DFT results

Q: What does DFT (HSE06) give for Ca2O4V (#55)?
A: The HSE06 generalized Kohn–Sham gap underlying the G₀W₀ calculation is 3.17 eV.